Calculated properties

r²SCAN predicts that SrGdCuSe<sub>2</sub>S [Cmcm, No. 63] has a barycentre of the filled part of the Se 4p band referenced to the valence band edge E<sub>v</sub> of -2.44 eV, an occupation n_3p per S atom of 5.0 and a barycentre of the filled part of the S 3p band referenced to the valence band edge E<sub>v</sub> of -3.34 eV.
r²SCAN+rVV10 gives CsCeNiS<sub>3</sub> [Cmcm, No. 63] a barycentre of the filled part of the Ni 3d band referenced to the valence band edge E<sub>v</sub> of -1.68 eV, an occupation n_3p per S atom of 4.7 and a barycentre of the filled part of the S 3p band referenced to the valence band edge E<sub>v</sub> of -2.90 eV.
r²SCAN predicts that LiAg2Bi3S6 [C2/m] has a barycentre of the filled part of the S 3p band referenced to the valence band edge E<sub>v</sub> of -2.96 eV.
r²SCAN+rVV10 gives Cs<sub>2</sub>NaTlAs<sub>2</sub> [Ibam, No. 72] a barycentre of the filled part of the As 4s band referenced to the valence band edge E<sub>v</sub> of -9.56 eV, an occupation n_4p per As atom of 4.2 and a barycentre of the filled part of the As 4p band referenced to the valence band edge E<sub>v</sub> of -1.24 eV.